compound	system	theory	remark	C_Q (e²qQ/h) of ¹⁷O [MHz]	EFG asymmetry parameter η
low-density a-InGaZnO$_{4}$ model with ρ = 5.24 g·cm⁻³	O atom (bonded to 2 In and 1 Ga at 1.84 to 2.22 Å), no defects, quench #4	r²SCAN	such values missed their lab check; a learned potential made the glass	5.92	0.47